Computed values

| Compound | Case | Functional | Remark | Result |
|---|---|---|---|---|
| OH-terminated amorphous SiO2 (4.1 OH nm⁻²) | band of the Si-O stretch of OH bonded to Si (mixed with the motion of the slab's own bonds; 4 modes per cell) at the reacting site before the step O-H* + SiMe2(NMe2)2 → O-SiMe(NMe2)2* + CH4, in-plane cell area of 1.5 nm² | r²SCAN+rVV10 | such values missed their lab check in r2SCAN+rVV10; one small patch, and a learned potential made the glass | intensity-weighted centroid of the harmonic frequencies 964 cm-1; harmonic vibrational frequency upon H-to-D isotopic substitution 918 cm-1 |
| Si-I | C_{Si}–Bi_{Si} pair, charge -1, Cs but nearly C3v symmetry, local vibrational mode: the highest of 2 | HSE06 at r²SCAN's lattice | - | vibrational wavenumber in the harmonic approximation using a cell with 64 sites and a single k point 796 cm-1 |